Hf3Si3N8 (R3, rhombohedral), +1.5% uniaxial strain along [0001] by DFT (PBE) -> hole eff. mass (directional harmonic avg.) 2.059 mₑ, ΔE vs. the undeformed cell 2.605 meV per atom, σ (uniaxial, tension positive) 4.795 GPa
MgTiO3 (Cm, monoclinic) by AM05 -> hole eff. mass (directional harmonic avg.) 1.669 mₑ